DFT results

HSE06 predicts that a vacancy on the N sublattice next to a Ge dopant on a Ga site in gallium mononitride (charge +1, spin 1/2, about C3v symmetry, nucleus: Ga with 3 N at 1.94 Å, 3.19 Å from the atom with the most spin, mean of 3 alike) (remark: the isotropic part lacks core polarization) has an A_iso(⁶⁹Ga) of 276 MHz and a b(⁶⁹Ga) (axial hf term, A∥ = a + 2b) of 16.5 MHz.